adsorbate-free Mo (110) facet, surface Mo atom (bonded to H and 10 Mo; 0.1 Å above the adsorbate-free surface's top heavy atom) beside intact adsorbed acetylacetone (enol), adsorbed at an areal density of 0.89/nm² / RPBE ΔSCF on r2SCAN+rVV10 geometries (remark: its lab check passed, but had no case like this) / core-level Mo 3d5/2 binding energy (from the Fermi level, calibrated to one measured line): 227.76 eV / core-level Mo 3d5/2 binding-energy shift (relative to the substrate's own line): -0.14 eV
bare (110) face of tungsten, reaction Mo(C6H6)2 → C12H11Mo* + H* (by C-H scission) at a full inhibitor layer of butanethiol (bound by BuSH → C4H9* + S* + ½ H2; 2.7 per nm²), less one molecule per cell,, 1.48 nm² supercell, gas pressure 10 Pa / transition-state theory on r2SCAN+rVV10 (remark: not checked against measurements; a higher saddle may lie on the way; a spectator ligand has slipped on or left its metal; a structure isn't fully relaxed; an unconfirmed saddle; the inhibitors move aside, over an unknown barrier; with estimated vibrations) / log10 of the reaction probability per collision (250 °C): 0.0